According to r²SCAN, Ga8CoLu2 (P4/mmm) has a root-mean-square Fermi speed ⟨v_F²⟩^(1/2) of 7.41 10⁵ m/s and an ωp,max/ωp,min of 1.67.